{"compound": "ordered Zr0.5Ti0.5Si", "space_group": "Pmn21", "method": "PBEsol", "a-axis length [Å]": 3.698, "lattice constant b [Å]": 6.697, "c-axis lattice parameter [Å]": 5.139}